Computed values

compound	space group	system	functional	calculated electronic band gap [eV]
ordered La2Hf0.5Ti1.5O7	R-3m	-1.2% (0001) biaxial strain	PBEsol	2.96